orthorhombic Sc₂Te₃ (scandium(III) telluride) (space group Immm, No. 71)
functional: r²SCAN+rVV10
electrons per atom (filled shells, Sc 3d): 1.7
band centre from the valence band top (filled shells, Sc 3d): -2.65 eV
electrons per atom (filled shells, Te 5s): 1.8
band centre from the valence band top (filled shells, Te 5s): -11.08 eV
electrons per atom (filled shells, Te 5p): 4.6
band centre from the valence band top (filled shells, Te 5p): -2.66 eV

monoclinic Na₂CeTiCl₈ (space group P2/m, No. 10)
functional: r²SCAN+U+rVV10
electrons per atom (filled shells, Ce 5d): 1.5
electrons per atom (filled shells, Ce 4f): 1.2
band centre from the valence band top (filled shells, Ce 4f): -0.35 eV
electrons per atom (filled shells, Ti 3d): 2.4
band centre from the valence band top (filled shells, Ti 3d): -3.48 eV
electrons per atom (filled shells, Cl 3p): 5.5

orthorhombic Rb₅NpF₉ (space group Cmc2₁, No. 36)
functional: r²SCAN+U
electrons per atom (filled shells, Rb 4p): 6.0
band centre from the valence band top (filled shells, Rb 4p): -9.09 eV
electrons per atom (filled shells, Np 6d): 1.2
band centre from the valence band top (filled shells, Np 6d): -4.04 eV
electrons per atom (filled shells, Np 5f): 3.6
band centre from the valence band top (filled shells, Np 5f): -0.84 eV

orthorhombic Pr₄Ni₇In₈ (space group Cmmm, No. 65)
functional: r²SCAN
electrons per atom (filled shells, In 5p): 2.2
band centre from the Fermi level (filled shells, In 5p): -2.77 eV